Computed values

| Crystal | Symmetry | System | Functional | Result | experiment |
|---|---|---|---|---|---|
| monoclinic Mn6Ge | C2/m | - | r2SCAN | shear modulus G 41 GPa; tensile modulus 107 GPa | - |
| hexagonal Zr5Ga3 | P63/mcm | - | r2SCAN | maximum on-site magnetic moment 0.24 μ_B; magnetisation μ0M 0.09 T; Fermi-level spin polarization magnitude 13 %; energetic preference for ferromagnetism over the lowest-lying alternative ordering 5 meV per magnetic atom | - |
| tetragonal KAs3O6 | I-4 | - | HSE06 | calculated lowest direct bandgap 5.46 eV; calculated energy gap including spin-orbit interaction 5.45 eV; crystal density 2.59 g/cm^3; ΔE vs. competing phases 46 meV/atom | - |
| CoMoN2 | P63/mmc | (0001) surface | r2SCAN | surface energy per unit area 1.90 J/m² | - |
| LuHf2(CN2)N3 | C2/m | - | r2SCAN | magnetic moment per atom 0.00 Bohr magnetons per atom | - |
| triclinic Zr2Ti3N6 | P-1 | - | r2SCAN | crystal density 5.54 g/cm^3; ΔE vs. competing phases 115 meV/atom; energy of cohesion 6.66 eV per atom; density of states at the Fermi energy 0.23 per eV per atom | - |
| triclinic Mg2RhSb3O10(OH)2 | P-1 | - | PBEsol | heat of formation -1.56 eV per atom | - |
| triclinic LaLu(BO3)2 | P-1 | - | HSE06 | calculated band gap Eg 6.98 eV | - |
| trigonal CaZn2P2 | P-3m1 | - | r2SCAN | incompressibility 74 GPa | - |
| orthorhombic Ga2GeO5 | Pnnm | - | HSE06 with spin-orbit coupling where it matters, over all directions | CBM effective mass 0.33 m0 | - |
| CaMgSiO4 olivine | - | - | r2SCAN | incompressibility 111 GPa | bulk modulus 113 GPa (monticellite, 300 K) |
| triclinic MgMn4N5 | P1 | - | r2SCAN | crystal density 4.70 g/cm^3; ΔE vs. competing phases 179 meV/atom; energy of cohesion 4.37 eV per atom; density of states at the Fermi energy 0.28 per eV per atom | - |
| orthorhombic Ba3Ag2O5 | Pbca | - | r2SCAN | shear modulus G 36 GPa; tensile modulus 93 GPa | - |
| orthorhombic TaAu2 | Cmcm | - | r2SCAN | V/N 17.2 A^3/atom | - |
| cubic CaCu3Rh4O12 | Im-3 | - | r2SCAN | maximum on-site magnetic moment 0.16 μ_B; magnetisation μ0M 0.06 T; Fermi-level spin polarization magnitude 98 %; energetic preference for ferromagnetism over the lowest-lying alternative ordering 5 meV per magnetic atom | - |
| rhombohedral NaSc4N3 | R-3m | - | r2SCAN | calculated band gap Eg 0.00 eV | - |